Computed values

RPBE run on antiperovskite InNi3N(100) finished: RPBE ΔE_ads(*O) = 0.97 eV, CO adsorption energy (RPBE) = -1.24 eV, RPBE-calculated ΔE_ads(O) − ΔE_ads(CO) = 2.21 eV
RPBE run on SnRh4FeMn2(001) (space group Pmmn) finished: RPBE ΔE_ads(*O) = 0.62 eV
RPBE run on Sn2CuPtNa2(0001) (space group P3m1) (remark: relaxed again to a volume 8% larger than its try's) finished: RPBE ΔE_ads(*O) = 0.14 eV, CO adsorption energy (RPBE) = -0.69 eV, RPBE-calculated ΔE_ads(O) − ΔE_ads(CO) = 0.83 eV
RPBE run on PdMnGe(101) (space group Ima2), slab: large finished: RPBE ΔE_ads(*O) = 0.17 eV
RPBE run on Bi3Pd(0001) (space group P-3m1) finished: RPBE ΔE_ads(*O) = 1.07 eV, OH adsorption energy (RPBE) = 0.67 eV, RPBE-calculated ΔE_ads(O) − ΔE_ads(OH) = 0.39 eV
RPBE run on PtTe (space group R-3m), (0001) surface finished: RPBE ΔE_ads(*O) = 2.08 eV
RPBE run on Pd6Eu2Si(10-11) (space group R-3m) finished: RPBE ΔE_ads(*O) = 0.26 eV, CO adsorption energy (RPBE) = -1.25 eV, RPBE-calculated ΔE_ads(O) − ΔE_ads(CO) = 1.51 eV
RPBE run on Bi2Hg2Pt3(0001) (space group R-3m) (remark: relaxed again to a volume 8% larger than its try's) finished: RPBE ΔE_ads(*O) = 1.92 eV, OOH adsorption energy (RPBE) = 3.84 eV, RPBE-calculated ΔE_ads(O) − ΔE_ads(OOH) = -1.91 eV
RPBE run on Ga2Ru5Hf2(191) (space group Cmcm) finished: RPBE ΔE_ads(*O) = -0.95 eV
RPBE run on Sn8Pt7CuTe8(001) (space group P1) finished: RPBE ΔE_ads(*O) = 0.62 eV, CO adsorption energy (RPBE) = -0.63 eV, RPBE-calculated ΔE_ads(O) − ΔE_ads(CO) = 1.25 eV
RPBE run on TiMnN2(001) (space group P4/mmm), slab: large finished: RPBE ΔE_ads(*O) = 1.39 eV, H2O adsorption energy (RPBE) = -0.10 eV, RPBE-calculated ΔE_ads(O) − ΔE_ads(H2O) = 1.49 eV
RPBE run on Al7MgAg8O16(01-12) (space group R-3m) finished: RPBE ΔE_ads(*O) = 3.13 eV, OOH adsorption energy (RPBE) = 4.33 eV, RPBE-calculated ΔE_ads(O) − ΔE_ads(OOH) = -1.20 eV
RPBE run on W2Mo3Si3 (space group I4/m), (101) surface finished: RPBE ΔE_ads(*O) = -1.27 eV
RPBE run on FeNi15Cu4 (space group P21/m), (001) surface finished: RPBE ΔE_ads(*O) = 0.15 eV, CO adsorption energy (RPBE) = -1.07 eV, RPBE-calculated ΔE_ads(O) − ΔE_ads(CO) = 1.22 eV
RPBE run on Cu2Pt13Ni3(313) (space group Cmmm) finished: RPBE ΔE_ads(*O) = 0.80 eV, OH adsorption energy (RPBE) = 0.39 eV, RPBE-calculated ΔE_ads(O) − ΔE_ads(OH) = 0.40 eV
RPBE run on NiFeB(001) (space group C2) finished: RPBE ΔE_ads(*O) = -0.65 eV
RPBE run on Ga2Nb2GeSi(001) (space group Pmma), slab: large finished: RPBE ΔE_ads(*O) = 0.21 eV
RPBE run on Pd7Fe2(311) (space group C2/m) finished: RPBE ΔE_ads(*O) = 0.36 eV
RPBE run on FeB (iron monoboride) (space group Cmcm), (010) surface, slab: large finished: RPBE ΔE_ads(*O) = -0.01 eV
RPBE run on Sn2Ni3Li(001) (space group Pnnm) finished: RPBE ΔE_ads(*O) = 0.48 eV, CO adsorption energy (RPBE) = -1.23 eV, RPBE-calculated ΔE_ads(O) − ΔE_ads(CO) = 1.71 eV
RPBE run on Pd10Mn9Ge8(10-11) (space group R3m), slab: large finished: RPBE ΔE_ads(*O) = 0.53 eV
RPBE run on BiPt4Pd4(301) (space group I4/mmm) finished: RPBE ΔE_ads(*O) = 1.51 eV, OH adsorption energy (RPBE) = 0.77 eV, RPBE-calculated ΔE_ads(O) − ΔE_ads(OH) = 0.74 eV
RPBE run on Rh3TlO6(001) (space group P-1) (remark: relaxed again to a volume 8% larger than its try's) finished: RPBE ΔE_ads(*O) = 1.75 eV, RPBE ΔE_ads(*Cl) = -0.61 eV, ΔE_O* − ΔE_Cl* (RPBE) = 2.36 eV
RPBE run on Co5Ge(001) (space group C2/m), slab: large finished: RPBE ΔE_ads(*O) = 0.92 eV
RPBE run on CeNiRhAs2 (space group P4/nmm), (112) surface finished: RPBE ΔE_ads(*O) = -0.37 eV, CO adsorption energy (RPBE) = -1.38 eV, RPBE-calculated ΔE_ads(O) − ΔE_ads(CO) = 1.02 eV
RPBE run on InAu3AgPd5(001) (space group C2/m) finished: RPBE ΔE_ads(*O) = 1.63 eV, OH adsorption energy (RPBE) = 0.97 eV, RPBE-calculated ΔE_ads(O) − ΔE_ads(OH) = 0.66 eV
RPBE run on Ir13Co5Mn2(001) (space group Cm) finished: RPBE ΔE_ads(*O) = 0.58 eV, RPBE ΔE_ads(*N) = -0.40 eV, ΔE_N* − ΔE_O* (RPBE) = -0.98 eV
RPBE run on InPt2Na2(0001) (space group P-3m1) (remark: relaxed again to a volume 9% larger than its try's) finished: RPBE ΔE_ads(*O) = 0.66 eV, CO adsorption energy (RPBE) = -1.27 eV, RPBE-calculated ΔE_ads(O) − ΔE_ads(CO) = 1.93 eV
RPBE run on ErPt2Ga (space group P63/mmc), (10-13) surface finished: RPBE ΔE_ads(*O) = -1.15 eV, CO adsorption energy (RPBE) = -1.13 eV, RPBE-calculated ΔE_ads(O) − ΔE_ads(CO) = -0.02 eV
RPBE run on Rh4FeMn2Sb(100) (space group P4/mmm) finished: RPBE ΔE_ads(*O) = -0.29 eV